compound, space group, case, functional, remark, computed band gap [eV], expt.
Ba4Al2Ge2AsP, Pm, -, r2SCANh, -, 0.72, -
C14H8Se2, "Pbca, orthorhombic", under 1 GPa, N12, -, 2.51, -
TaRu2Al2Ge, I4/mmm, -, HISS+SOC, -, 0.00, -
BiF3, P63/mmc, at 2.5 GPa, r2SCANh, -, 6.76, -
Hg3MgS2Se2, "Cmm2, orthorhombic", -, revM11, -, 5.35, -
Y2VAsO8, "I-4, tetragonal", -, hybrid DFT (HSE06), -, 4.62, -
C10Cl4N4S4, "P21/c, monoclinic", -, rVV10, -, 1.59, -
Si2GeSn, "Pmm2, orthorhombic", under biaxial strain of +1.5% in the (001) plane, DFT (r2SCAN), -, 0.25, -
Ca3V2O7, I4/mmm, on the lattice of Sr3V2O7, hybrid DFT (HSE06), -, 0.00, -
ScRhSnAl4, "P4/mmm, tetragonal", -, hybrid DFT (HSE06), -, 0.00, -
FePd2PtNi4, "P2/m, monoclinic", -, DFT-PBEsol, doubtful: it relaxed to a cell whose proportions differ from the given one's by over 8%, 0.00, -
Zr4PtIn2Ga, "I4mm, tetragonal", -, HSE03, -, 0.00, -
YCo2NiGa4, "R-3m, rhombohedral", -, HSE03, -, 0.00, -
Mg2SnHg2S5, "R3m, rhombohedral", under 12 GPa, DFT-PBEsol, -, 0.00, -
TaCoCu4, "F-43m, cubic", -, hybrid DFT (HSE06), -, 0.00, -
Ga5N3P2, R3m, -1.5% biaxial strain in the (0001) plane, BLYP, -, 0.00, -
In4Al3P6As, R3m, -, hybrid DFT (HSE06), -, 1.86, -
C3H12GaN, R3m, -, HSE06+D3(BJ), -, 6.86, -
Pd2Co3Pt2Ni, "I-4m2, tetragonal", -, HSE12, -, 0.00, -
LuInCl6, C2/c, -, HSE06+D3, -, 5.30, -
PbSi4C4Sn, Cm, on the lattice of GeSi4C4Sn, DFT (LDA), -, 0.00, -
CaCoAs2, "P4/nmm, tetragonal", under 6 GPa, r2SCAN+rVV10, -, 0.00, -
LaEuAg2Cu2Ge4, "C222, orthorhombic", -, DFT (r2SCAN), -, 0.00, -
Al4NP2Sb, P3m1, -, hybrid DFT (HSE06), -, 0.00, -
CaLiGa3, I-4m2, on the lattice of CaZnGa3, hybrid DFT (HSE06), -, 0.00, -
Sr3Ca3As4N2, P-62m, -, MS-B86bl, -, 0.33, -
NaNCO, Cmcm, -, hybrid DFT (HSE06), -, 6.16, -
Sr3Ga2As4, "C2/m, monoclinic", "+1% [010] uniaxial strain, lateral dimensions fixed", BEEF-vdW, -, 0.00, -
Ge6Se5Te, "C2/m, monoclinic", under 8 GPa, hybrid DFT (HSE06), -, 0.00, -
geikielite (magnesium titanate), "R-3, rhombohedral", "R-3-ordered, unlike-pair fraction 25%", PBE0, -, 6.10, "MgTiO3 (geikielite, R-3): band gap = 3.7 eV"
GaAl2P3, "P3m1, trigonal", uniaxial strain ε = -0.8% along [0001], DFT (r2SCAN), -, 1.84, -
La2LuNi9, "R-3m, rhombohedral", -, DFT-PBEsol, -, 0.00, -